Computed values

RbK3Zn2As2H2 [Pm], -3.6% uniaxial strain along [001], other dimensions held by hybrid DFT (HSE06) → computed band gap 2.41 eV
tetragonal YLuNi2Sb2 [P-4m2, no. 115], 2 + 2 superlattice by hybrid DFT (HSE06) → computed band gap 0.38 eV
Sc2Si3 [Imm2] by hybrid DFT (HSE06) → computed band gap 0.00 eV
orthorhombic VAl [Cmmm, no. 65] by N12-SX → computed band gap 0.00 eV
monoclinic NaVOCl4 [C2, no. 5] by HSE06+D3(BJ) → computed band gap 2.49 eV
monoclinic MgZnCd2Te4 [Cm, no. 8], -1.5% biaxial strain in the (010) plane by evGW0@PBEsol → computed band gap 1.89 eV
cubic AuInSn [F-43m, no. 216] by r2SCAN+D3(BJ) → computed band gap 0.00 eV
wurtzite beryllium telluride [P6_3mc, no. 186], +1.5% biaxial strain in the (11-20) plane by DFT (r2SCAN) → computed band gap 2.49 eV; vs lab value: unstrained BeTe (F-43m): band gap = 2.8 eV (indirect)
rhombohedral GaAlN2 [R-3m, no. 166], +3% shear strain between [0001] and [1-100] by DD-r2SCANH → computed band gap 3.99 eV
trigonal Ca2SF2 [P-3m1, no. 164] by evGW0@r2SCAN → computed band gap 5.94 eV
rhombohedral SrTiO3 (strontium titanate) [R3c, no. 161] by SG4 → computed band gap 2.03 eV; vs lab value: SrTiO3 (Pm-3m): band gap = 3.2 eV (298 K)
tetragonal Ba2MnZn2As2O2 [I4/mmm, no. 139] by r2SCAN+rVV10 → computed band gap 0.00 eV
Sn5C4Si3 [P3m1] by SCAN+rVV10 → computed band gap 0.00 eV
rhombohedral HfAs [R3m, no. 160] by HSEsol → computed band gap 0.00 eV
monoclinic K2AcLaTe4 [P2/m, no. 10] by r2SCAN+D3(BJ) → computed band gap 2.05 eV
rhombohedral aluminum carbide, -1% biaxial strain in the (10-10) plane by SCAN → computed band gap 1.53 eV; vs lab value: unstrained Al4C3 (R-3m): band gap = 3.0 eV (approximate value)
tetragonal BaHfRuAs2 [I-4m2, no. 119] by hybrid DFT (HSE06) → computed band gap 0.00 eV
NiCu5 [C2/m] by r2SCAN+rVV10 → computed band gap 0.00 eV
tetragonal ZrNbRu [I4mm, no. 107], on the lattice of TaNbRu by mBEEF → computed band gap 0.00 eV
La3YNi4 [Cm] by HSEsol → computed band gap 0.00 eV
HfTaGa [P4/nmm] by hybrid DFT (HSE06) → computed band gap 0.00 eV
AgGaTe2 [I-42d], +3% biaxial strain in the (110) plane by DD-r2SCANH → computed band gap 1.10 eV; vs lab value: unstrained AgGaTe2 (chalcopyrite, I-42d): band gap = 1.32 eV (298 K, direct)
monoclinic K2AlInO4 [P2/m, no. 10] by r2SCAN+D3(BJ) → computed band gap 3.57 eV
tetragonal MgY2 [P4/mmm, no. 123] by HSEsol+SOC → computed band gap 0.00 eV
orthorhombic SrPb2Te3 [Immm, no. 71] by hybrid DFT (HSE06) → computed band gap 1.76 eV
rhombohedral Sc2ZnO4 [R3m, no. 160] by r2SCAN+D3(BJ) → computed band gap 3.22 eV
orthorhombic Sr2MgSb2 [Cmc2_1, no. 36] by hybrid DFT (HSE06) → computed band gap 1.42 eV
cubic Mg2GeO4 (magnesium orthogermanate) [Fd-3m, no. 227], +3% uniaxial strain along [001], other dimensions held by GLLB-SC → computed band gap 6.00 eV; vs lab value: Mg2GeO4 (spinel, Fd-3m): optical gap = 5.1 eV (film, spectroscopic ellipsometry)
triclinic AcAg2BSe3S [P1, no. 1] by r2SCAN+rVV10+SOC → computed band gap 0.57 eV
orthorhombic Ir3Ga [Cmmm, no. 65] by LDA (VWN) → computed band gap 0.00 eV
orthorhombic RuPdInGa [Pmmm, no. 47] by HISS → computed band gap 0.00 eV
ε-nickel nitride by hybrid DFT (HSE06) → computed band gap 0.00 eV